Within r²SCAN+rVV10, In2UBr4F2 (C2/m) is found to have a magnetization M of 0.2 Bohr magnetons per atom.

Ca4Ta2O9 (P63/m) was studied in r2SCAN, where its V_zz(Ta) equals 25.8 ×10²¹ V/m², its EFG asymmetry (Ta) equals 0.00, its magnitude of C_Q(Ta) equals 1978 MHz and its highest-frequency Ta NQR line equals 424 MHz.

ScBe13 (Fm-3c) was studied in r2SCAN, where its calculated bandgap energy equals 0.0 eV.

Ca2IrPd3Ge4 (P-4m2) was studied in r2SCAN, where its shear modulus μ equals 40.2 GPa, its Young's modulus E equals 108 GPa, its ν equals 0.34, its volumetric mass density equals 7.97 g cm⁻³, its bulk modulus B equals 109 GPa and its universal elastic anisotropy (A_U) equals 0.18.

Within r2SCAN, La6CoRuIn2 (Fm-3m) is found to have a La 5d PDOS per atom integrated over occupied states of 2.1, a DOS-weighted average of E − E_F over occupied La 5d states of -1.78 eV, a La 4f PDOS per atom integrated over occupied states of 0.2, a DOS-weighted average of E − E_F over occupied La 4f states of -1.56 eV, a Co 3d PDOS per atom integrated over occupied states of 7.9 and a DOS-weighted average of E − E_F over occupied Co 3d states of -2.27 eV.

Cs2NaPbBr5 (Cmc21) was studied in r²SCAN+rVV10, where its normalized first moment of the occupied Br 4p projected density of states about the VBM equals -0.99 eV.

Within r2SCAN, Y3Mg3CuAgAu (P-6) is found to have an average volume per atom of 23 Å3/atom.

YRu2Zn2B (P4/mmm) was studied in r2SCAN, where its volume-normalised absorption cross-section of a small spherical particle in water over 400–700 nm equals 16 μm²/μm³ and its volume-normalised absorption cross-section of a small spherical particle in water over 700–1350 nm equals 8.7 μm²/μm³.